Relaxed structures from a DFT study of Zn on Si's site near the interface of amorphous SiO2 on amorphous InGaZnO4

They can include metastable forms and reference structures, such as a clean host or a free molecule. Learned potentials proposed many of the starting structures, and made any amorphous part.

A periodic cell (Ga20In20O150Si34Zn21, charge -2), relaxed in r2SCAN:
245
Lattice="11 0 0 0 11 0 0 0 26.3236" pbc="T T T"
Si 9.317 9.951 0.226
O 6.894 1.676 0.274
O 7.634 9.748 0.338
O 1.482 7.481 0.413
O 4.766 9.97 0.416
Zn 9.043 2.072 0.502
In 4.907 5.436 0.495
O 4.649 3.209 0.619
O 9.769 0.39 0.688
Zn 0.306 5.846 0.668
Ga 6.33 0.027 0.794
O 2.021 10.288 0.856
O 6.395 7.169 1.043
O 1.816 2.665 1.144
O 9.376 5.968 1.161
O 9.977 8.841 1.214
In 8.289 7.526 1.85
Ga 0.934 8.717 1.867
In 1.74 0.943 2.114
O 9.272 3.023 2.192
Zn 2.807 3.894 2.219
O 0.988 4.905 2.327
O 4.25 5.361 2.539
Zn 4.556 9.469 2.558
O 6.081 10.898 2.581
O 2.706 8.509 2.817
Ga 10.819 3.589 2.939
O 6.14 2.874 3.194
O 0.108 7.548 3.165
O 0.697 10.319 3.177
O 3.448 0.059 3.291
Zn 7.948 2.409 3.391
Zn 3.693 7.004 3.607
O 0.727 2.159 3.734
O 3.41 2.817 3.708
Ga 5.518 4.529 3.688
O 8.105 8.552 3.658
O 6.988 5.665 3.913
Zn 7.375 10.307 3.926
In 5.011 1.31 4.019
Zn 0.776 5.959 4.031
Ga 2.261 9.888 4.141
O 5.121 8.29 4.159
O 8.598 0.808 4.299
O 10.322 4.521 4.558
In 10.677 0.609 4.74
In 9.944 8.193 4.723
Zn 6.782 7.423 4.84
O 2.5 6.166 4.928
Ga 2.461 2.233 5.149
O 6.134 10.958 5.317
O 4.848 4.658 5.44
In 8.359 4.945 5.361
O 1.798 0.526 5.491
O 7.301 3.154 5.683
O 2.72 9.033 5.684
O 8.631 6.966 5.849
O 10.562 9.807 5.784
Zn 4.993 9.368 5.892
O 4.226 1.924 6.008
O 0.254 6.991 6.067
Ga 3.207 4.965 6.239
Zn 10.844 3.65 6.329
In 7.922 1.234 6.396
O 10.126 1.841 6.389
O 1.864 3.587 6.362
Ga 1.98 7.52 6.445
Ga 5.637 3.494 6.713
O 6.191 7.97 6.851
O 9.425 4.777 7.306
In 2.04 10.475 7.298
O 3.202 6.432 7.402
Ga 10.02 6.623 7.441
O 8.156 10.47 7.495
Zn 10.031 9.807 7.642
O 4.265 10.15 7.594
Ga 4.509 0.978 7.66
O 6.145 1.82 7.667
O 6.53 4.929 7.702
O 4.018 3.941 7.912
Ga 7.509 8.771 7.869
Zn 5.332 6.594 8.032
O 1.606 8.582 8.131
O 2.766 1.258 8.337
O 9.22 8.089 8.284
Zn 10.382 1.653 8.389
Ga 2.413 3.061 8.439
O 8.507 2.225 8.494
O 0.327 10.956 8.488
Ga 7.953 4.049 8.587
O 0.401 6.125 8.721
O 0.576 3.224 8.824
Ga 6.843 1.466 9.429
In 2.282 6.977 9.372
O 4.38 7.625 9.474
Ga 10.768 4.683 9.645
O 6.858 9.044 9.594
O 5.07 0.69 9.749
In 4.786 9.605 9.73
Zn 4.91 4.195 9.823
O 8.938 4.905 9.94
O 6.659 3.291 9.95
Zn 0.931 9.667 9.988
O 3.189 3.096 10.256
O 6.221 5.961 10.55
O 3.409 5.632 10.601
O 2.845 10.122 10.732
O 7.698 0.694 10.884
In 3.162 1.148 10.893
In 8.369 9.628 10.867
O 10.316 10.328 10.878
O 1.366 8.023 11.07
Ga 7.91 5.825 11.235
O 0.513 4.996 11.322
Ga 4.761 6.748 11.303
O 9.791 2.53 11.433
Zn 2.349 4.285 11.514
O 8.959 7.282 11.667
Ga 10.591 0.908 11.819
In 7.764 2.686 11.796
O 1.294 1.596 11.941
O 4.763 8.515 12.027
In 0.139 6.92 12.337
O 5.749 2.529 12.366
Zn 10.571 3.865 12.623
O 7.688 4.639 12.646
In 2.697 8.96 12.689
O 7.58 9.485 12.804
O 3.621 1.12 13.008
O 4.56 5.726 13.087
O 9.941 0.079 13.411
O 2.189 6.897 13.384
Si 5.112 1.546 13.521
O 2.433 4.193 13.456
Zn 8.511 7.903 13.529
Ga 5.767 9.213 13.5
Zn 7.922 0.236 13.645
O 5.943 0.148 13.66
O 10.307 5.521 13.693
O 10.402 8.409 13.684
O 1.378 10.169 13.758
In 5.959 4.228 13.871
Si 3.107 5.644 13.888
In 1.929 2.044 13.958
O 8.233 2.112 14.025
O 10.877 2.695 14.138
Si 10.84 9.901 14.134
O 6.644 7.756 14.372
O 4.097 9.248 14.489
O 5.064 2.544 14.768
Si 9.488 2.559 14.975
Si 9.782 5.476 15.218
O 8.653 6.656 15.398
O 6.357 5.302 15.522
O 3.4 5.678 15.483
O 9.127 4.039 15.552
Si 7.001 6.735 15.596
O 10.38 10.037 15.701
O 2.103 2.032 15.951
Si 4.074 9.71 16.057
O 9.753 1.564 16.221
O 0.013 5.749 16.217
O 5.409 10.587 16.3
O 2.773 10.549 16.482
O 7.919 10.787 16.483
Si 9.524 0.024 16.649
O 4.401 3.768 17.031
Si 3.596 5.144 17.003
O 6.65 7.425 17.013
Si 2.492 1.03 17.122
O 4.202 8.456 17.055
Si 6.536 0.212 17.25
O 6.327 1.813 17.372
O 2.109 4.977 17.64
Si 0.586 5.508 17.697
Si 5.26 7.526 17.844
Si 4.983 2.571 17.918
O 3.808 1.459 17.989
O 4.468 6.131 17.957
O 1.306 0.922 18.215
O 9.955 10.765 18.175
O 0.54 6.946 18.44
O 10.647 4.485 18.522
O 6.515 10.589 18.747
Si 10.964 0.686 19.054
O 10.152 2.049 19.341
O 5.736 8.129 19.273
O 5.396 3.17 19.372
O 2.564 8.149 19.617
Si 10.415 3.555 19.826
Si 1.169 7.355 19.858
Si 5.863 9.643 19.882
O 4.322 10.052 20.214
O 3.181 4.049 20.425
O 0.299 10.984 20.452
Si 4.77 3.932 20.644
O 0.177 8.36 20.644
O 9.149 4.077 20.698
O 0.727 3.538 20.761
O 5.318 5.454 20.822
O 1.444 6.046 20.756
Si 3.338 8.924 20.822
Si 1.875 4.556 21.218
O 6.674 9.712 21.265
Si 0.624 9.732 21.402
O 4.155 7.806 21.651
O 2.212 9.648 21.724
O 5.069 3.089 21.981
Si 5.108 6.553 21.998
Si 8.847 3.967 22.293
O 6.571 7.119 22.335
O 7.624 2.947 22.55
O 6.062 0.799 22.71
O 2.165 4.585 22.802
O 10.838 9.884 22.779
Si 6.724 10.329 22.79
Si 6.154 2.384 22.943
O 8.444 5.413 22.915
O 8.987 8.024 22.931
O 10.203 3.575 23.038
O 8.311 10.564 23.091
Si 7.882 6.891 23.221
O 4.465 5.817 23.288
Si 9.449 9.49 23.47
Si 3.006 5.402 23.928
O 6.066 9.425 23.938
O 2.198 6.786 24.255
O 5.765 2.724 24.466
Si 10.649 3.585 24.623
O 0.862 2.632 24.833
O 7.531 6.871 24.811
O 9.7 9.484 25.049
O 2.851 9.205 25.062
O 10.736 5.14 25.217
O 9.175 3.203 25.337
O 3.258 4.595 25.289
O 3.442 0.898 25.521
Si 2.608 7.675 25.543
Zn 2.592 2.654 25.649
In 6.035 8.307 25.654
In 8.568 5.219 25.761
O 4.129 7.213 26.008
Si 5.961 2.931 26.061
Si 3.221 10.446 26.057
O 6.71 4.396 26.24

A periodic cell (Ga20In20O150Si34Zn21, charge -2), relaxed in r2SCAN:
245
Lattice="11 0 0 0 11 0 0 0 26.3236" pbc="T T T"
Si 3.563 10.156 0.1
Si 9.234 10.022 0.152
O 6.88 1.85 0.338
O 7.55 9.922 0.251
Zn 8.958 2.107 0.402
O 1.582 7.443 0.415
O 9.754 0.453 0.542
Zn 0.499 5.721 0.498
Ga 6.123 0.181 0.682
O 4.702 3.524 0.652
In 5.284 5.633 0.792
O 4.823 9.324 0.841
O 1.972 2.526 1.039
O 9.596 5.932 0.994
O 2.189 10.306 0.953
O 6.728 7.161 1.108
O 9.964 8.94 1.159
Ga 0.869 8.677 1.875
Zn 3.046 3.794 2.025
In 8.653 7.426 1.972
O 9.29 3.084 2.08
O 1.105 4.822 2.234
In 1.961 0.94 2.257
O 6.165 0.022 2.527
O 4.329 5.357 2.672
Zn 4.882 9.377 2.767
Ga 10.854 3.574 2.86
O 2.43 8.279 2.954
O 10.791 7.447 3.086
Zn 7.955 2.367 3.187
O 0.713 10.279 3.181
O 6.146 2.869 3.255
O 3.585 10.793 3.412
O 3.332 2.492 3.53
O 0.699 2.122 3.646
Zn 3.647 6.951 3.67
O 8.106 8.533 3.696
Ga 5.609 4.526 3.791
Zn 7.471 10.331 3.827
O 7.065 5.649 3.944
Zn 0.804 5.967 3.871
In 5.07 1.227 4.033
Ga 2.249 9.74 4.145
O 8.616 0.86 4.239
O 5.111 8.18 4.271
O 10.376 4.515 4.498
In 10.689 0.608 4.701
In 9.919 8.189 4.817
Zn 6.831 7.395 4.909
O 2.422 6.115 4.953
Ga 2.52 2.174 5.155
O 6.221 10.875 5.3
In 8.44 4.899 5.362
O 1.779 0.511 5.479
O 4.808 4.6 5.466
O 2.689 8.989 5.749
O 7.294 3.187 5.752
O 10.509 9.844 5.802
O 8.61 6.925 5.907
O 4.251 1.873 5.973
Zn 5.028 9.331 5.957
O 0.201 7.027 6.113
In 7.921 1.237 6.345
O 1.892 3.526 6.331
Zn 10.887 3.64 6.279
Ga 3.179 4.958 6.273
O 10.112 1.855 6.354
Ga 1.925 7.49 6.495
Ga 5.659 3.514 6.767
O 6.223 7.955 6.936
O 9.47 4.756 7.317
In 2.037 10.466 7.29
O 3.029 6.357 7.459
Ga 9.992 6.627 7.493
O 4.282 10.142 7.602
O 8.161 10.541 7.558
Ga 4.52 0.969 7.665
O 6.151 1.809 7.668
Zn 10.037 9.847 7.678
O 6.567 4.933 7.753
O 4.029 3.895 7.92
Ga 7.521 8.841 7.887
O 1.593 8.608 8.205
O 2.779 1.237 8.318
O 9.215 8.13 8.307
Zn 10.382 1.668 8.351
Ga 2.412 3.029 8.435
Zn 5.653 6.612 8.353
O 8.516 2.219 8.514
O 0.341 10.995 8.487
Ga 7.985 4.024 8.593
O 0.586 3.235 8.797
O 0.352 6.17 8.788
Ga 6.865 1.442 9.428
In 2.29 6.949 9.396
O 4.366 7.622 9.493
Ga 10.781 4.674 9.647
O 6.847 9.049 9.611
In 4.774 9.603 9.744
O 5.075 0.686 9.757
Zn 4.872 4.111 9.822
O 6.646 3.281 9.955
O 8.948 4.887 9.953
Zn 0.944 9.63 9.968
O 3.159 3.059 10.257
O 6.276 6.085 10.466
O 3.473 5.577 10.598
O 2.85 10.106 10.752
O 7.709 0.68 10.903
In 3.161 1.125 10.913
In 8.384 9.593 10.874
O 10.33 10.296 10.861
O 1.397 7.999 11.097
Ga 7.93 5.843 11.223
O 0.545 4.975 11.319
Ga 4.776 6.732 11.322
O 9.79 2.518 11.42
Zn 2.375 4.268 11.53
O 8.974 7.299 11.657
Ga 10.586 0.886 11.788
In 7.76 2.696 11.789
O 1.287 1.579 11.943
O 4.763 8.496 12.046
In 0.146 6.904 12.334
O 5.744 2.52 12.378
Zn 10.603 3.83 12.603
O 7.629 4.659 12.613
In 2.697 8.945 12.709
O 7.577 9.463 12.804
O 3.619 1.108 13.022
O 4.572 5.717 13.089
O 9.937 0.066 13.386
O 2.192 6.875 13.399
Si 5.112 1.534 13.534
O 2.451 4.173 13.469
Zn 8.515 7.896 13.539
Ga 5.767 9.201 13.513
Zn 7.918 0.239 13.585
O 10.25 5.497 13.633
O 5.943 0.135 13.661
O 10.41 8.395 13.68
O 1.373 10.168 13.768
In 5.956 4.211 13.892
Si 3.116 5.629 13.898
In 1.915 2.007 13.963
O 8.229 2.112 13.998
O 10.876 2.686 14.139
Si 10.831 9.893 14.127
O 6.643 7.75 14.39
O 4.093 9.239 14.499
O 5.07 2.526 14.786
Si 9.479 2.547 14.961
Si 9.771 5.458 15.173
O 8.656 6.645 15.389
O 9.115 4.029 15.532
O 6.363 5.29 15.535
O 3.421 5.669 15.489
Si 7.004 6.725 15.609
O 10.343 10.025 15.685
O 2.091 2.003 15.952
O 0.047 5.729 16.112
Si 4.068 9.698 16.068
O 9.728 1.548 16.204
O 5.387 10.598 16.308
O 2.751 10.515 16.492
O 7.893 10.779 16.506
Si 9.498 0.01 16.645
Si 3.588 5.151 17.019
O 6.668 7.407 17.033
Si 2.475 1.001 17.124
O 4.363 3.757 17.059
O 4.223 8.443 17.059
Si 6.513 0.214 17.268
O 6.307 1.816 17.388
O 2.088 5.027 17.638
Si 0.558 5.545 17.624
Si 4.952 2.553 17.933
Si 5.275 7.518 17.861
O 3.791 1.428 17.985
O 4.476 6.125 17.97
O 1.291 0.909 18.219
O 9.949 10.748 18.164
O 0.465 7.011 18.312
O 10.581 4.534 18.422
O 6.482 10.595 18.767
Si 10.931 0.705 19.035
O 10.102 2.073 19.233
O 5.741 8.131 19.29
O 5.334 3.123 19.403
O 2.496 8.185 19.532
Si 10.337 3.586 19.713
Si 1.079 7.421 19.738
Si 5.825 9.65 19.901
O 4.271 10.033 20.194
O 3.124 4.124 20.39
O 0.246 0.057 20.466
O 0.1 8.433 20.531
O 0.655 3.577 20.636
O 9.048 4.086 20.567
O 1.323 6.092 20.609
Si 4.699 3.916 20.651
O 5.332 5.406 20.809
Si 3.274 8.9 20.77
Si 1.773 4.623 21.107
O 6.594 9.756 21.304
Si 0.567 9.759 21.36
O 4.066 7.744 21.572
O 2.152 9.625 21.678
O 4.909 3.049 21.995
Si 5.035 6.511 21.966
Si 8.742 3.991 22.162
O 6.468 7.115 22.354
O 7.473 3.042 22.458
O 1.961 4.694 22.697
O 6.005 0.834 22.811
O 8.451 5.462 22.79
O 8.899 8.078 22.813
O 10.798 9.873 22.751
Si 6.686 10.366 22.834
O 10.093 3.506 22.868
Si 6.051 2.433 22.96
Si 7.841 6.914 23.146
O 8.284 10.627 23.058
O 4.351 5.724 23.196
Si 9.388 9.51 23.419
Si 2.877 5.402 23.843
O 6.093 9.422 23.984
O 2.239 6.857 24.241
Si 10.548 3.444 24.439
O 5.705 2.832 24.485
O 0.653 2.34 24.628
O 7.594 6.873 24.755
O 9.595 9.431 25.003
O 2.986 4.507 25.141
O 10.844 4.956 25.075
O 9.081 3.187 25.179
O 3.094 9.164 25.215
Zn 2.176 2.874 25.544
In 8.679 5.244 25.647
Si 2.764 7.605 25.577
In 6.219 8.31 25.727
O 4.269 7.008 25.945
Si 5.971 3.086 26.066
O 4.428 0.509 26.171
O 6.831 4.483 26.21

A periodic cell (Ga20In20O150Si34Zn21, charge +4), relaxed in r2SCAN:
245
Lattice="11 0 0 0 11 0 0 0 26.3236" pbc="T T T"
O 6.839 4.454 0.042
Si 9.325 10.063 0.149
O 7.647 9.862 0.242
O 6.705 1.795 0.372
O 4.781 9.959 0.439
O 1.558 7.393 0.521
O 9.704 0.521 0.645
Zn 8.84 2.155 0.577
O 4.61 3.631 0.591
Zn 0.39 5.768 0.605
Ga 6.324 0.065 0.792
In 5.352 5.712 0.9
O 2.047 10.28 0.892
O 2.001 2.521 0.958
O 9.471 5.993 1.008
O 6.559 7.408 1.169
O 10.03 8.979 1.168
In 8.545 7.583 1.847
Ga 0.963 8.702 1.861
Zn 3.005 3.805 2.002
In 1.853 0.915 2.233
O 9.103 3.144 2.221
O 1.056 4.715 2.227
Zn 4.637 9.363 2.567
O 6.125 10.833 2.587
O 4.285 5.333 2.686
O 2.761 8.416 2.849
Ga 10.738 3.551 2.915
O 0.039 7.453 3.086
O 6.051 2.829 3.199
O 0.742 10.201 3.21
O 3.524 10.903 3.331
O 0.548 2.02 3.515
Zn 7.886 2.425 3.491
O 3.228 2.542 3.511
Zn 3.71 6.956 3.734
O 8.178 8.535 3.674
Ga 5.565 4.489 3.802
O 7.012 5.629 3.95
Zn 0.837 5.883 3.898
Zn 7.427 10.266 3.925
In 5.043 1.189 4.019
O 5.182 8.21 4.246
Ga 2.295 9.78 4.16
O 8.58 0.803 4.324
O 10.386 4.5 4.537
In 10.677 0.561 4.728
In 9.999 8.155 4.747
Zn 6.86 7.4 4.893
O 2.445 6.126 4.952
Ga 2.55 2.185 5.194
O 6.183 10.865 5.335
In 8.424 4.919 5.375
O 1.784 0.519 5.467
O 4.796 4.575 5.474
O 7.316 3.136 5.624
O 2.721 8.976 5.734
O 8.599 6.955 5.832
O 10.568 9.792 5.804
O 4.271 1.861 5.951
Zn 5.013 9.289 5.965
O 0.196 6.987 6.107
O 1.891 3.533 6.332
Ga 3.188 4.959 6.304
In 7.925 1.221 6.41
O 10.133 1.833 6.392
Zn 10.89 3.65 6.353
Ga 1.92 7.479 6.471
Ga 5.664 3.499 6.753
O 6.248 7.935 6.931
O 9.453 4.771 7.305
In 2.063 10.461 7.287
O 3.038 6.384 7.451
Ga 10.027 6.614 7.526
O 4.302 10.129 7.593
O 8.192 10.517 7.567
Ga 4.544 0.955 7.676
O 6.165 1.826 7.66
O 6.597 4.9 7.71
Zn 10.056 9.794 7.657
O 4.033 3.897 7.915
Ga 7.53 8.831 7.917
O 1.562 8.624 8.195
O 2.787 1.234 8.296
O 9.224 8.101 8.302
Zn 10.38 1.651 8.381
Ga 2.416 3.032 8.442
Zn 5.661 6.588 8.354
O 8.527 2.222 8.517
O 0.332 10.981 8.509
Ga 7.987 4.035 8.622
O 0.575 3.227 8.779
O 0.381 6.139 8.784
In 2.293 6.953 9.387
Ga 6.856 1.439 9.452
O 4.372 7.614 9.478
O 6.867 9.052 9.639
O 5.087 0.676 9.737
Ga 10.785 4.663 9.667
Zn 4.878 4.126 9.827
In 4.791 9.585 9.792
O 6.655 3.265 9.977
O 8.952 4.913 9.954
Zn 0.923 9.612 9.954
O 3.169 3.059 10.249
O 6.246 6.044 10.437
O 3.451 5.584 10.583
O 2.829 10.1 10.719
O 10.335 10.315 10.834
O 7.727 0.685 10.925
In 3.13 1.117 10.885
In 8.399 9.535 10.943
O 1.36 8.022 11.067
Ga 7.91 5.867 11.214
O 0.533 4.976 11.334
Ga 4.764 6.729 11.329
O 9.807 2.536 11.413
Zn 2.372 4.269 11.518
O 8.918 7.347 11.668
Ga 10.593 0.895 11.801
In 7.782 2.703 11.834
O 1.281 1.608 11.92
O 4.766 8.515 12.026
O 5.747 2.545 12.412
In 0.154 6.916 12.359
Zn 10.61 3.852 12.627
O 7.623 4.675 12.601
In 2.692 8.971 12.723
O 7.584 9.477 12.893
O 3.61 1.078 12.985
O 4.551 5.727 13.065
O 9.888 0.05 13.349
O 2.427 4.183 13.447
O 2.184 6.892 13.362
Si 5.083 1.51 13.516
Ga 5.731 9.185 13.545
O 10.236 5.508 13.627
Zn 8.506 7.882 13.608
O 5.94 0.138 13.661
Zn 7.909 0.222 13.73
O 10.398 8.408 13.667
O 1.339 10.216 13.717
In 1.912 2.022 13.939
In 5.947 4.27 13.872
Si 3.095 5.637 13.892
O 8.211 2.106 14.007
O 10.851 2.673 14.118
Si 10.813 9.906 14.125
O 6.603 7.701 14.355
O 4.06 9.248 14.495
O 5.008 2.568 14.727
Si 9.462 2.562 14.979
Si 9.762 5.472 15.181
O 8.635 6.665 15.36
O 9.085 4.045 15.507
O 6.363 5.272 15.544
O 3.421 5.666 15.469
Si 6.981 6.721 15.622
O 10.335 10.052 15.67
O 2.179 2.048 15.916
O 0.031 5.729 16.114
Si 4.037 9.709 16.081
O 9.73 1.564 16.203
O 5.369 10.602 16.27
O 7.88 10.799 16.417
O 2.728 10.55 16.488
Si 9.484 0.024 16.643
O 4.412 3.771 17.033
Si 3.573 5.139 17.006
O 6.624 7.418 17.019
Si 2.472 1.034 17.128
O 4.192 8.459 17.067
Si 6.507 0.208 17.231
O 6.295 1.81 17.342
O 2.074 4.961 17.599
Si 0.564 5.548 17.627
Si 4.975 2.567 17.936
Si 5.238 7.524 17.874
O 3.777 1.47 17.992
O 4.437 6.129 17.961
O 1.218 1.018 18.136
O 9.91 10.783 18.165
O 0.556 7.033 18.27
O 10.565 4.579 18.454
O 6.498 10.575 18.717
Si 10.893 0.761 19.017
O 10.042 2.111 19.258
O 5.725 8.129 19.295
O 5.387 3.141 19.392
O 2.575 8.179 19.564
Si 10.326 3.621 19.738
Si 1.14 7.436 19.711
Si 5.85 9.657 19.88
O 4.314 10.06 20.226
O 3.146 4.074 20.336
O 0.31 0.087 20.408
O 0.151 8.444 20.497
O 0.664 3.55 20.634
Si 4.722 3.93 20.628
O 1.352 6.073 20.551
O 9.111 4.167 20.681
O 5.287 5.445 20.807
Si 3.317 8.927 20.805
Si 1.798 4.602 21.026
Si 0.6 9.784 21.308
O 6.656 9.775 21.272
O 4.106 7.792 21.659
O 2.172 9.652 21.686
O 4.953 3.105 21.999
Si 5.061 6.534 21.983
Si 8.8 3.995 22.257
O 6.532 7.07 22.36
O 7.529 3.047 22.506
O 1.988 4.712 22.625
O 10.784 9.925 22.675
O 6.021 0.865 22.801
Si 6.686 10.394 22.788
Si 6.083 2.46 22.948
O 8.945 8.061 22.938
O 10.136 3.465 22.998
O 8.509 5.423 23.04
O 8.266 10.611 23.129
Si 7.861 6.914 23.218
O 4.402 5.754 23.26
Si 9.432 9.539 23.423
Si 2.961 5.218 23.799
O 6.015 9.459 23.919
O 5.768 2.879 24.49
O 2.247 6.49 24.526
Si 10.532 3.434 24.569
O 0.632 2.313 24.841
O 3.108 3.966 24.797
O 7.516 6.911 24.829
O 9.753 9.566 25.004
O 2.903 9.041 25.146
O 10.835 4.922 25.207
O 9.076 3.16 25.319
Zn 2.391 2.339 25.43
O 3.435 0.779 25.457
In 8.624 5.252 25.614
In 6.105 8.372 25.632
Si 2.72 7.512 25.67
Si 5.916 3.111 26.067
O 4.26 7.105 26.116
Si 3.237 10.326 26.084

A periodic cell (Ga20In20O150Si34Zn21), relaxed in r2SCAN:
245
Lattice="11 0 0 0 11 0 0 0 26.3236" pbc="T T T"
O 6.821 4.454 0.016
Si 9.33 10.046 0.161
O 6.726 1.782 0.343
O 7.647 9.85 0.257
O 4.791 9.958 0.443
Zn 8.878 2.145 0.532
O 1.56 7.4 0.494
O 9.723 0.503 0.616
O 4.623 3.576 0.633
Zn 0.402 5.756 0.598
Ga 6.33 0.066 0.8
In 5.323 5.686 0.881
O 2.055 10.288 0.885
O 1.933 2.534 0.979
O 9.486 5.99 1.023
O 6.584 7.359 1.141
O 10.037 8.958 1.165
In 8.565 7.562 1.878
Ga 0.96 8.693 1.873
Zn 2.987 3.804 2.005
In 1.846 0.922 2.227
O 9.143 3.133 2.183
O 1.063 4.747 2.241
Zn 4.634 9.38 2.592
O 6.131 10.858 2.588
O 4.288 5.346 2.681
O 2.713 8.419 2.843
Ga 10.754 3.559 2.905
O 0.007 7.459 3.092
O 6.072 2.829 3.199
O 0.731 10.226 3.198
O 3.518 10.913 3.328
Zn 7.909 2.414 3.433
O 3.256 2.562 3.517
O 0.586 2.053 3.558
Zn 3.702 6.975 3.731
O 8.172 8.535 3.675
Ga 5.566 4.487 3.791
O 7.016 5.623 3.932
Zn 0.824 5.901 3.921
Zn 7.427 10.273 3.933
In 5.044 1.203 4.029
O 5.155 8.242 4.217
Ga 2.282 9.791 4.156
O 8.595 0.81 4.296
O 10.371 4.508 4.526
In 10.672 0.57 4.729
In 9.982 8.154 4.766
O 2.453 6.123 4.946
Zn 6.835 7.397 4.869
Ga 2.528 2.189 5.17
O 6.186 10.894 5.34
In 8.41 4.923 5.373
O 1.784 0.516 5.455
O 4.797 4.579 5.467
O 7.303 3.146 5.641
O 2.696 8.979 5.724
O 10.568 9.793 5.803
O 4.248 1.871 5.947
O 8.618 6.944 5.858
Zn 5.032 9.304 5.956
O 0.214 6.978 6.097
O 1.879 3.54 6.316
Zn 10.876 3.643 6.338
Ga 3.182 4.958 6.292
In 7.919 1.224 6.389
O 10.127 1.839 6.374
Ga 1.921 7.492 6.497
Ga 5.66 3.504 6.752
O 6.226 7.937 6.932
O 9.45 4.757 7.304
In 2.039 10.461 7.281
O 3.04 6.372 7.454
Ga 10.002 6.614 7.488
O 8.187 10.505 7.532
O 4.27 10.134 7.589
Ga 4.519 0.96 7.661
O 6.144 1.823 7.65
O 6.59 4.913 7.698
Zn 10.051 9.798 7.666
O 4.022 3.894 7.91
Ga 7.522 8.822 7.891
O 1.572 8.607 8.184
O 2.766 1.242 8.271
Zn 5.65 6.603 8.349
O 9.215 8.1 8.3
Zn 10.37 1.649 8.375
Ga 2.404 3.028 8.441
O 8.506 2.215 8.498
O 0.332 10.981 8.489
Ga 7.978 4.028 8.607
O 0.568 3.233 8.774
O 0.365 6.148 8.767
Ga 6.834 1.454 9.437
In 2.286 6.947 9.395
O 4.355 7.624 9.488
O 6.849 9.063 9.61
O 5.058 0.693 9.725
Ga 10.78 4.672 9.655
Zn 4.856 4.115 9.829
In 4.772 9.6 9.752
O 6.638 3.288 9.948
O 8.947 4.902 9.944
Zn 0.929 9.63 9.971
O 3.146 3.051 10.247
O 6.266 6.084 10.432
O 3.471 5.569 10.585
O 2.836 10.11 10.733
O 10.319 10.322 10.839
O 7.693 0.687 10.892
In 3.141 1.124 10.925
In 8.376 9.585 10.901
O 1.377 8.009 11.077
Ga 7.919 5.859 11.211
O 0.542 4.983 11.317
Ga 4.771 6.736 11.314
O 9.785 2.527 11.399
Zn 2.37 4.268 11.528
O 8.95 7.324 11.65
Ga 10.582 0.901 11.8
In 7.761 2.692 11.809
O 1.279 1.598 11.942
O 4.762 8.509 12.032
In 0.143 6.912 12.341
O 5.734 2.522 12.364
Zn 10.594 3.843 12.6
O 7.615 4.668 12.592
In 2.696 8.953 12.716
O 7.576 9.477 12.832
O 3.611 1.109 13.018
O 4.565 5.729 13.072
O 9.918 0.063 13.374
O 2.187 6.883 13.377
Si 5.104 1.534 13.522
O 2.446 4.181 13.459
Ga 5.751 9.201 13.522
O 10.23 5.509 13.622
Zn 8.507 7.894 13.556
O 5.935 0.14 13.659
Zn 7.911 0.227 13.673
O 10.403 8.402 13.672
O 1.361 10.182 13.742
In 5.953 4.238 13.883
Si 3.11 5.637 13.891
In 1.908 2.026 13.967
O 8.219 2.115 13.992
O 10.861 2.69 14.123
Si 10.826 9.9 14.122
O 6.623 7.742 14.376
O 4.075 9.244 14.494
O 5.07 2.547 14.759
Si 9.469 2.561 14.958
Si 9.757 5.469 15.169
O 8.643 6.661 15.38
O 9.093 4.04 15.516
O 6.359 5.292 15.536
O 3.421 5.673 15.478
Si 6.989 6.732 15.611
O 10.348 10.04 15.678
O 2.117 2.038 15.945
O 0.035 5.723 16.105
Si 4.05 9.71 16.068
O 9.725 1.561 16.195
O 5.38 10.599 16.284
O 2.741 10.542 16.486
O 7.889 10.788 16.456
Si 9.495 0.022 16.635
O 4.378 3.763 17.048
Si 3.582 5.146 17.009
O 6.645 7.42 17.026
Si 2.473 1.029 17.123
O 4.203 8.458 17.061
Si 6.512 0.212 17.24
O 6.305 1.814 17.36
O 2.079 4.999 17.615
Si 0.56 5.553 17.614
Si 4.963 2.558 17.926
Si 5.253 7.526 17.86
O 3.79 1.444 17.993
O 4.455 6.132 17.963
O 1.265 0.958 18.192
O 9.927 10.775 18.159
O 0.518 7.038 18.264
O 10.57 4.577 18.448
O 6.493 10.585 18.735
Si 10.914 0.738 19.022
O 10.071 2.1 19.241
O 5.729 8.133 19.291
O 5.38 3.131 19.389
O 2.549 8.185 19.54
Si 10.34 3.608 19.725
Si 1.122 7.43 19.7
Si 5.844 9.656 19.885
O 4.302 10.049 20.222
O 3.148 4.082 20.339
O 0.254 0.072 20.44
O 1.349 6.074 20.537
O 0.134 8.432 20.498
O 0.672 3.555 20.626
Si 4.724 3.92 20.626
O 9.106 4.131 20.655
O 5.304 5.429 20.807
Si 3.302 8.913 20.785
Si 1.8 4.61 21.035
Si 0.582 9.768 21.32
O 6.642 9.774 21.277
O 4.085 7.766 21.624
O 2.162 9.64 21.67
O 4.952 3.085 21.992
Si 5.047 6.519 21.98
Si 8.799 3.989 22.239
O 6.508 7.081 22.355
O 7.523 3.043 22.496
O 1.986 4.711 22.623
O 10.799 9.877 22.705
O 6.03 0.858 22.808
Si 6.696 10.384 22.802
O 8.92 8.061 22.912
Si 6.081 2.455 22.959
O 10.137 3.482 22.979
O 8.495 5.436 22.954
O 8.284 10.614 23.1
O 4.39 5.738 23.243
Si 7.846 6.905 23.202
Si 9.422 9.525 23.429
Si 2.936 5.237 23.816
O 6.041 9.445 23.929
O 2.249 6.577 24.448
O 5.753 2.876 24.49
Si 10.535 3.454 24.56
O 0.634 2.336 24.819
O 7.52 6.884 24.809
O 3.071 4.064 24.876
O 9.722 9.522 25.007
O 2.919 9.073 25.14
O 10.827 4.948 25.19
O 9.06 3.176 25.276
O 3.455 0.807 25.468
Zn 2.393 2.387 25.453
Si 2.718 7.538 25.645
In 8.629 5.244 25.653
In 6.119 8.367 25.65
Si 5.907 3.097 26.078
O 4.255 7.105 26.094
Si 3.249 10.359 26.086
